CCSD(T)//PBE0-D3(BJ) run on the gas-phase reaction CuI → Cu + I (remark: not checked against measurements; the program warned about an electronic state) finished: ΔH_rxn at 298 K = 273.4 kJ mol⁻¹
rev-vdW-DF2 run on outward diffusive transport of O at the mixed Ni–Si termination of NiSi(010), b < a < c setting, 1.7 O/nm², from the most stable site 2.15–4.3 Å deep to the most stable site within 2.15 Å of the surface (remark: not checked against measurements; metastable, as a structure with a displaced host atom lies lower; the saddle leads to a state with a displaced host atom) finished: E_a (overall, without ZPE) = 0.22 eV